Simulation summary

HSE06 hybrid DFT gives substitutional Sn on the Ca site in fluorite calcium fluoride a d_min(Sn–F), q = -4 of 2.40 Å and an off-centre displacement of the Sn atom at charge -4 of 0.86 Å.